Simulation summary

* Hf2ZrNiSi4 (space group Pm), +2% [010] uniaxial strain: MS2 near-Fermi-level density of states (DOS, window half-width ≈ 0.2 eV) 0.462 states/eV per atom
* AlBNAs (space group Pmm2): LDA near-Fermi-level density of states (DOS, window half-width ≈ 0.2 eV) 0.199 states/eV per atom, average band velocity magnitude at EF 8.325 10⁵ m/s